Formula & System & Method & Remark & E$_{a}$ for desorption of the gaseous product (Arrhenius, 250 °C) [eV] & log10 of the desorption rate constant of the gaseous product in s⁻¹ at 250 °C \\
\hline
amorphous SiO$_{2}$ with 4.1 OH nm⁻² after the reaction O-H* + MoO$_{2}$Br$_{2}$ → O-MoO$_{2}$Br* + HBr & reaction MoO2Br* + H2 → MoHO2* + HBr, A = 1.45 nm², P = 10 Pa & transition-state theory on optB88-vdW//r2SCAN+rVV10 & not checked against measurements; one patch of a glass that a learned potential made; the reference surface relaxed to a lower form; the slab has a lower form & 0.26 & 12.6 \\